At the r²SCAN on HSE06 geometries level, the Ag_Si defect in 3C-silicon carbide (3C polytype, charge +1, spin 1, about C3v symmetry, nucleus: C with 4 Si at 1.88 to 1.89 Å, 2.91 Å from the atom with the most spin, mean of 6 alike) (remark: in a test radical the isotropic part was over 25% off the all-electron value) shows a carbon-13 contact hyperfine coupling of 8.34 MHz and a dipolar ¹³C hyperfine coupling constant T (A∥ = a_iso + 2T) of 2.40 MHz. At the HSE06 hybrid DFT level, the (Sn_C–Be_C) defect complex in diamond (carbon) (charge +1, spin 1/2, about Cs symmetry, nucleus: C with 4 C at 1.53 to 1.55 Å, 2.36 Å from the atom with the most spin, mean of 2 alike) shows a carbon-13 contact hyperfine coupling of 8.99 MHz, a dipolar ¹³C hyperfine coupling constant T (A∥ = a_iso + 2T) of 2.73 MHz, a Voronoi spin population of the atom of 0.019 electrons, a net s-electron spin within the atom's projector augmented-wave sphere of 0.002 electrons and a p-orbital spin population in the atom's PAW sphere of 0.013 electrons.